[B3LYP-D4/C-PCM] second activated complex formed as F⁻ breaks the Ge–O bond of GeH(SiH3)2-OH (a cluster mimicking SiGe) in aqueous solution, 3 further explicit waters, etchant at 1 mol/L, associative path; at this point: Ge-O breaks and 2 H transfers: Ge-O distance (bond to the leaving group) = 2.547 Å, magnitude of the imaginary frequency = 724 cm-1